DFT results

We ran DFT (PBEsol) on AgTi7 (Fm-3m, cubic) and found that its DOS within ~0.2 eV of EF is 1.859 states/eV per atom. When ScRuC2 (P4/nmm, tetragonal) is calculated with mBEEF, the DOS within ~0.2 eV of EF is 0.519 states/eV per atom.